According to DFT (PBEsol), In₂BP₂As (Imm2) has a lowest zone-centre optic mode frequency (negative when imaginary) of 62.43 1/cm.